Calculated properties

bare Cu(111), C atom (bonded to 3 H and Si; one of 3 alike) of intact adsorbed SiHMe3, coverage 1.14 per nm²
functional: r2SCAN on r2SCAN+rVV10 geometries
ground-state Bader charge of C: -0.74 e

gaseous AlBr3⁺, doublet, cation of: aluminium tribromide
functional: ωB97X-D3(BJ)
vibrational zero-point energy: 0.095 eV

substrate-free alpha-Al₂O₃ film (R3̄c corundum) with (112̄0) orientation and 6 layers of cations, top and bottom surfaces each with 4 H₂O added per 36 Å², Miller indices of the 4.8 × 4.8 × 13.0 Å cell
functional: LDA on r2SCAN+rVV10 geometries
remark: the same calculation in r2SCAN+rVV10 missed its lab check
surface energy (mean of both faces, relative to the crystal and free H2O at 0 K): -1.09 J/m²
average adsorption energy E_ads per H₂O molecule, referenced to the clean slab (negative if favourable): -1.938 eV

one Cl atom on free-standing monolayer h-BN with a divacancy, at the point of landing
functional: r2SCAN+rVV10
remark: bonds of the sheet break open
absolute height relative to the sheet midplane: 1.20 Å
Bader charge q on the Cl atom: -0.69 e
magnetic moment in the PAW sphere of Cl: 0.00 μB
distance d(Cl–B) from the guest Cl to the sheet's closest B: 1.87 Å
maximum atomic displacement in the sheet: 0.72 Å
total magnetic moment μ_tot (spin contribution): 1 μB

cleavage of the Si–C bond of SiF₃–CH₃, a molecular model of a low-κ organosilicate dielectric, by a pair of HF molecules in water, associative mechanism, 3 additional explicit waters, preformed etchant complex at 1 mol/L
functional: r2SCAN-D4/SMD//B3LYP-D4
remark: this method missed its lab check
effective activation Gibbs energy at 25 °C (maximum rise above the lowest preceding minimum, reactants included): 123.0 kJ/mol
common logarithm of the transition-state theory (TST) rate per bond per second with 1 molar pre-associated etchant at 25 °C: -8.8

NiSi2 [Fm-3m], Pt on Ni's site
functional: RPBE
remark: not checked against measurements
relaxation volume: 9.3 Å3
biaxial strain coefficient of the formation energy, (001) plane, tensile strain positive: -46 meV/%
strain derivative of the defect formation energy under uniaxial tension along [100]: -14 meV/%

Co substituting for Ru at the Σ3 (112)[11̄0] symmetric tilt grain boundary in CsCl-type RuAl, segregant areal density 2.29 nm^-2
functional: PBEsol + Landauer transport
remark: the same calculation in r2SCAN missed its lab check on pure metals' clean boundaries; what a magnetic solute adds depends strongly on the functional; the functionals differ on the solute's moment; may not be converged
solute-induced increase in specific grain boundary resistance: 0.153 fΩ m²
ASR (area-specific resistance): 0.775 fΩ m²
mean electron reflectivity: 51.5 %
Landauer G/A: 0.6640 ×10¹⁵ S/m²

Si vacancy with added 3 H near the interface of HfO2/SiO2 on Si0.75Ge0.25(001) strained to Si, d = 3.1 Å into Si₀.₇₅Ge₀.₂₅, measured from interface 1 (SiO₂ on the upper (001) face of Si₀.₇₅Ge₀.₂₅)
functional: HSE06
remark: one site in one model
net spin moment of the cell at charge +1: 0.00 μB

gallium monophosphide [F4̄3m], tin replacing phosphorus at the intrinsic stacking fault on the (111) plane, in the q = -1 charge state
functional: HSE06 on r2SCAN geometries (VASP)
remark: not checked against measurements; uncertain by about 0.005 eV from the potential step across the fault
dopant segregation energy at the site closest to the fault plane, taken from the side of the polar fault with the lower dopant energy, negative values meaning segregation is favored: -0.039 eV

gas-phase dissociative ionization e⁻ + PtMe(cod) → PtMe⁺ + cod + 2 e⁻, cod: 1,5-cyclooctadiene
functional: B2GP-PLYP-D3(BJ)//ωB97X-D3(BJ)
remark: not checked against measurements; lacks the spin-orbit correction
thermochemical reaction threshold ΔE(0 K): 11.41 eV

α-cristobalite SiO2(101) with 4.9 single silanols per nm², etch step (*O)2SiF2 + HCl(g) → (*O)SiClF2 + *OH (HCl breaking the Si-O back bond; once the site has reacted with 1 HF), 1.63 nm² cell
functional: r2SCAN+rVV10
r(Si-Cl) at the TS, bond formed: 2.48 Å
r(O-H) at the TS, bond formed: 1.14 Å
r(Cl-H) at the TS, bond broken: 1.61 Å
r(Si-O) at the TS, bond broken: 1.76 Å
lower bound on the imaginary frequency of the first-order saddle point: 368 cm⁻¹

bare Ir(111), S atom (bonded to 3 Ir of the surface) of reacted COS (split into CO (on Ir) and S (on Ir)), coverage 0.98 per nm²
functional: r2SCAN ΔSCF on r2SCAN+rVV10 geometries
remark: its lab check passed, but had no case like this; other products may be lower
S 2p3/2 core-level binding energy relative to E_F (calibrated against one experimental peak): 161.98 eV

bond scission of adsorbed SiCl₃OH that gives SiCl₃* and OH* on the Si-terminated (110) surface of Mo₅Si₃
functional: r2SCAN+rVV10//rev-vdW-DF2
remark: the same calculation in rev-vdW-DF2 missed its lab check; the saddle is mainly another motion than the bond's breaking
energy barrier for the surface reaction from the adsorbed initial state: 0.71 eV
transition-state energy relative to the gas-phase reactant: 0.20 eV

amorphous In-Zn oxide (In:Zn = 1:1), O atom (neighbours Zn at 1.93 Å (which has 4 O), Zn at 1.99 Å (4 O), Zn at 2.06 Å (4 O), In at 2.15 Å (6 O); 2.69 Å from the defect) at interstitial H (charge -1; as H on metal; nearest metals Zn at 1.7 Å, Zn at 1.8 Å, In at 2.8 Å, Zn at 2.9 Å and Zn at 3.1 Å)
functional: r2SCAN
remark: not checked against measurements; a learned potential made the glass; usually not the lowest form at this charge; without the cell's charged background, about 0.2 eV higher per unit of positive charge; with the core hole its sign may differ
initial-state chemical shift of the O 1s binding energy from its mean in the defect-free film: 0.06 eV
initial-state O 1s core-level shift (CLS) from the same atom's binding energy in the pristine structure: -0.34 eV

H/Si(110) (1 H on each first-layer Si), reaction Si-H* + GeH4 → Si-GeH3* + H2, 1.25 nm² supercell
functional: r2SCAN+rVV10
remark: this method missed its lab check on barriers
activation barrier from the adsorbed state: 2.42 eV
apparent activation energy relative to the separated reactants: 2.27 eV

LaRuGe₃ [I4mm], r2SCAN lattice parameters and atomic positions
functional: r2SCAN + SOC + Boltzmann transport with a constant relaxation time
remark: the same calculation in r2SCAN missed its lab check on Hall coefficients for a constant mean free path
low-field ordinary Hall constant at 295 K for a field applied along the a direction (positive if hole-like): 2.31 ×10⁻¹⁰ m³/C
ordinary weak-field Hall coefficient at 295 K with the field along the c axis (negative for electron-like carriers): 3.59 ×10⁻¹⁰ m³/C
orientationally averaged weak-field ordinary Hall coefficient at 295 K: 2.74 ×10⁻¹⁰ m³/C